Calculated properties

According to r2SCAN meta-GGA, Pd4SbTe [Cmc21] has an electron occupation of the 4d subshell per palladium atom of 9.3, an occupied Pd 4d band centre relative to EF of -3.06 eV, an electron occupation of the 5s subshell per antimony atom of 1.6, an occupied Sb 5s band centre relative to EF of -10.24 eV, an electron occupation of the 5p subshell per antimony atom of 3.2 and an occupied Sb 5p band centre relative to EF of -4.58 eV.
At the r2SCAN+rVV10 level, Ag3ZrBr2Cl6 [C2/m] shows an enthalpy of formation of -1.2 eV atom⁻¹.
At the r2SCAN+rVV10 shifted to the HSE06 gap level, C10H10Br2CdN2S2 [Fdd2] shows an index of refraction for a-polarized light (589 nm) of 2.05, a refractive index along the b axis at 589 nm of 2.01 and an index of refraction along c at a wavelength of 589 nm of 1.84.
According to r2SCAN meta-GGA, Ir2Al3 [P-3m1] has an Ir–Al nearest-neighbor distance of 2.49 Å.
According to r2SCAN meta-GGA, KSrF4 [I41/amd] has a Sr–F nearest-neighbor distance of 2.50 Å and a K–F nearest-neighbor distance of 2.68 Å.
According to r2SCAN meta-GGA, BaSrZn4 [Immm] has a real part of the dielectric function at 633 nm of -11 and an imaginary permittivity ε″ at 633 nm of 7.9.
At the r2SCAN meta-GGA level, Al2Si2O7 [C2/m] shows a K/μ of 2.57, a speed of longitudinal sound waves of 9.29 km/s, a transverse wave speed cT of 4.71 km/s, an average acoustic velocity of 5.27 km/s, a TD of 734 K and a κph,min of 2.3 W/m·K.
According to HSE06 hybrid DFT, K2SrPaSe4 [P2/m] has a theoretical electronic band gap of 2.3 eV.